Calculated properties

HSEsol run on AlIn4P5 in I-4m2, (100) surface, 4.1 Å film finished: ionization potential = 5.89 eV
AM05 run on PbCu2Te3 in Cm finished: density of states within about 0.4 eV of the Fermi energy = 0.529 states/eV per atom
DFT (PBEsol) run on Zn4Au3RhLa2 in P-4m2, neutral La on the Zn site (site 2 of 3), 30-atom cell finished: density of states within about 0.4 eV of the Fermi energy = 0.624 states/eV per atom
PET-OMat-S (machine-learned potential) run on PtRh2Mn3 in P-3m1 finished: C44 = 76.87 GPa, Poisson's ratio from the Hill-averaged bulk and shear moduli = 0.268, speed of sound (longitudinal, polycrystalline) = 4.919 km s⁻¹, S-wave velocity of the polycrystalline material = 2.769 km s⁻¹, Debye temperature Θ_D from the average sound velocity = 376.8 K
r2SCAN meta-GGA run on Li2CsH3O3 in P21/m, P-on-O substitution (site 2 of 3), 16.7% P finished: total magnetic moment per cell = 1 μ_B, maximum atom-resolved spin moment = 0.116 μ_B
HSE06 hybrid DFT run on PtAcI, Br-on-I substitution in a sheet, 12.5% Br finished: calculated width of the largest electronic gap close to E_F = 0.936 eV, calculated energy of the lowest unoccupied state relative to the highest occupied state = 0.936 eV
PET-OMat-S (machine-learned potential) run on Cd5ZnS4Se2 in P1, Br substituting for S (site 1 of 4), 1 in 8 finished: ΔE_sub = 0.39 eV
DFT (PBEsol) run on Ni3Zn4 in P63/m, neutral Ni vacancy, 28-atom cell, Ni-rich finished: E_form = 1.13 eV